## cubic Ba₂IrAuZn₆ in Fm3̄m, cubic
r2SCAN results
number of 5p electrons per barium atom in filled states: 6.0
DOS-weighted average of E − EF over occupied Ba 5p states: -14.50 eV
number of 5d electrons per iridium atom in filled states: 8.7
DOS-weighted average of E − EF over occupied Ir 5d states: -2.99 eV
number of 5d electrons per gold atom in filled states: 9.7
DOS-weighted average of E − EF over occupied Au 5d states: -5.49 eV

## monoclinic Rb₂NaAsBr₆ in P2₁/c, monoclinic
r2SCAN+rVV10 results
number of 4p electrons per rubidium atom in filled states: 6.0
rubidium 4p band centre (filled states only, valence band top at zero): -9.28 eV
number of 4s electrons per arsenic atom in filled states: 2.0
arsenic 4s band centre (filled states only, valence band top at zero): -9.25 eV
number of 4p electrons per arsenic atom in filled states: 2.4
number of 4p electrons per bromine atom in filled states: 5.5

## orthorhombic LaFeGa₄ in Pmma, orthorhombic
r2SCAN results
number of 4s electrons per gallium atom in filled states: 1.1
DOS-weighted average of E − EF over occupied Ga 4s states: -6.28 eV
number of 4p electrons per gallium atom in filled states: 2.0
DOS-weighted average of E − EF over occupied Ga 4p states: -3.34 eV

## RbNaNiAs2 in Cmcm
r2SCAN results
number of 4p electrons per rubidium atom in filled states: 6.0
rubidium 4p band centre (filled states only, valence band top at zero): -12.44 eV
number of 3d electrons per nickel atom in filled states: 8.9
nickel 3d band centre (filled states only, valence band top at zero): -1.59 eV
number of 4s electrons per arsenic atom in filled states: 1.7
arsenic 4s band centre (filled states only, valence band top at zero): -11.06 eV